Ga4Sb3N (No. 215) was studied in PBEsol (remark: doubtful), where its electronic density of states near the Fermi level (within about 0.2 eV) equals 0.449 states/eV per atom. intermetallic MnCo (No. 123) was studied in LDA (VWN), where its Fermi-level density of states equals 1.379 states/eV per atom, its mean Fermi velocity ⟨v_F⟩ equals 3.067 10⁵ m/s, its spin polarization near E_F equals 4.00 % and its largest local spin magnetic moment μ_spin equals 0.465 μ_B.